Computed values

- WCr10 (C2/m): GGA-PBEsol near-Fermi-level density of states (DOS, window half-width ≈ 0.4 eV) 0.778 states/eV per atom
- rhombohedral Pd₃Te₈ (R-3), uniaxially strained by +2.4% along [0001], zero transverse strain: rSCAN near-Fermi-level density of states (DOS, window half-width ≈ 0.4 eV) 0.525 states/eV per atom
- tetragonal W₅Si₃ (I4/mcm), P = 6 GPa: HSE near-Fermi-level density of states (DOS, window half-width ≈ 0.4 eV) 0.423 states/eV per atom
- V3SnO8 (P2), +2.25% biaxial strain in the (100) plane, other dimensions held: MGGAC near-Fermi-level density of states (DOS, window half-width ≈ 0.4 eV) 0.183 states/eV per atom, spin polarization near the Fermi level 99.99 %, largest atomic spin magnetic moment 1.204 μ_B
- monoclinic Sr₂Ir₂Al₇Cd (P2/m): LDA near-Fermi-level density of states (DOS, window half-width ≈ 0.4 eV) 0.375 states/eV per atom
- MoNi9As2 (P4/mmm): GGA-PBEsol near-Fermi-level density of states (DOS, window half-width ≈ 0.4 eV) 1.022 states/eV per atom
- Y7In2Se3 (C2/m): GGA-PBEsol near-Fermi-level density of states (DOS, window half-width ≈ 0.4 eV) 0.859 states/eV per atom
- LuScNb2Si2 (P4mm): GGA-PBEsol near-Fermi-level density of states (DOS, window half-width ≈ 0.4 eV) 0.783 states/eV per atom
- rhombohedral Pd₄HgO₈ (R-3m), fixed Pd₄ZnO₈ cell: r²SCAN near-Fermi-level density of states (DOS, window half-width ≈ 0.4 eV) 0.653 states/eV per atom
- UFeGa5 (I4/mmm): GGA-PBEsol near-Fermi-level density of states (DOS, window half-width ≈ 0.4 eV) 0.935 states/eV per atom, largest atomic spin magnetic moment 1.498 μ_B
- tetragonal Rb₂CoF₄ (I4/mmm), spin polarization neglected: LDA near-Fermi-level density of states (DOS, window half-width ≈ 0.4 eV) 0.790 states/eV per atom
- orthorhombic Mn₅B₆ (Cmmm), spin polarization neglected: r2SCAN+rVV10 near-Fermi-level density of states (DOS, window half-width ≈ 0.4 eV) 0.948 states/eV per atom
- WSe3 (P-421m): optB88-vdW near-Fermi-level density of states (DOS, window half-width ≈ 0.4 eV) 0.625 states/eV per atom
- orthorhombic Au₃InSb₂ (Cmcm), +2% [100] uniaxial strain: SCAN near-Fermi-level density of states (DOS, window half-width ≈ 0.4 eV) 0.344 states/eV per atom, elastic strain energy 0.872 meV atom⁻¹, axial stress under uniaxial loading (tensile positive) 0.778 GPa
- monoclinic Ir₂P₅O₁₂ (C2/m): r²SCAN (remark: doubtful: the average over energy may be far from the value at the Fermi level itself, and can even change the other way) near-Fermi-level density of states (DOS, window half-width ≈ 0.4 eV) 0.121 states/eV per atom
- orthorhombic TiIrSi (Pnma): LDA near-Fermi-level density of states (DOS, window half-width ≈ 0.4 eV) 0.657 states/eV per atom
- tetragonal USn₃ (P4/mmm), ε_biax = +4.5% in the (110) plane: PBEsol+SOC near-Fermi-level density of states (DOS, window half-width ≈ 0.4 eV) 1.449 states/eV per atom, largest atomic spin magnetic moment 1.598 μ_B, largest orbital moment magnitude on any atom 2.275 μ_B
- hexagonal Ni₃In₂Bi (P6₃/mmc): r²SCAN near-Fermi-level density of states (DOS, window half-width ≈ 0.4 eV) 0.509 states/eV per atom, energy relative to the ordered P-6m2 structure 8.346 meV atom⁻¹
- orthorhombic Ru₆Cd₅P (Immm), fixed Ru₆In₅P cell: HSE near-Fermi-level density of states (DOS, window half-width ≈ 0.4 eV) 0.633 states/eV per atom
- tetragonal Ca₂MnO₃Br (P4/nmm): LDA (remark: not the ground state) near-Fermi-level density of states (DOS, window half-width ≈ 0.4 eV) 0.169 states/eV per atom, spin polarization near the Fermi level 95.86 %, largest atomic spin magnetic moment 3.697 μ_B
- hexagonal NbMoSeTe₃ (P-6m2): revTPSS near-Fermi-level density of states (DOS, window half-width ≈ 0.4 eV) 0.544 states/eV per atom
- orthorhombic In₃B₃N₄P₂ (Amm2): r2SCAN+D3(BJ) near-Fermi-level density of states (DOS, window half-width ≈ 0.4 eV) 0.167 states/eV per atom
- cubic NiPt₃Si₈ (Pm-3m): HSE near-Fermi-level density of states (DOS, window half-width ≈ 0.4 eV) 0.225 states/eV per atom
- Ba5YC6 (C2/m), -0.75% uniaxial strain along [010]: optB88-vdW near-Fermi-level density of states (DOS, window half-width ≈ 0.4 eV) 1.123 states/eV per atom
- tetragonal MnRhPd₆ (P4/mmm): MS-PBEl (remark: doubtful) near-Fermi-level density of states (DOS, window half-width ≈ 0.4 eV) 1.198 states/eV per atom, largest atomic spin magnetic moment 4.077 μ_B
- Ti3Ru2Ir (I4/mmm), +2.4% biaxial strain in the (001) plane: TPSS near-Fermi-level density of states (DOS, window half-width ≈ 0.4 eV) 0.890 states/eV per atom
- cubic CaIn₅O₈ (F-43m): GGA-PBEsol near-Fermi-level density of states (DOS, window half-width ≈ 0.4 eV) 0.086 states/eV per atom
- monoclinic Al₂W₂O₇ (C2/m): OFR2 near-Fermi-level density of states (DOS, window half-width ≈ 0.4 eV) 0.258 states/eV per atom
- orthorhombic MnFeSn (Pnma): vdW-DF-cx near-Fermi-level density of states (DOS, window half-width ≈ 0.4 eV) 0.784 states/eV per atom, spin polarization near the Fermi level -36.40 %, largest atomic spin magnetic moment 2.654 μ_B
- orthorhombic Co₂RuNiCu₃ (Fmm2), I4mm ordered phase, 40% dissimilar pairs: vdW-DF2 near-Fermi-level density of states (DOS, window half-width ≈ 0.4 eV) 0.969 states/eV per atom, spin polarization near the Fermi level -27.03 %, largest atomic spin magnetic moment 1.495 μ_B
- hexagonal NbS₂ (P6₃/mmc): GFN1-xTB (tight binding) (remark: doubtful: it relaxed to a cell whose proportions differ from the given one's by over 8%) near-Fermi-level density of states (DOS, window half-width ≈ 0.4 eV) 0.926 states/eV per atom
- orthorhombic TiNbCo₂Cu (Pmc2₁): HISS near-Fermi-level density of states (DOS, window half-width ≈ 0.4 eV) 0.409 states/eV per atom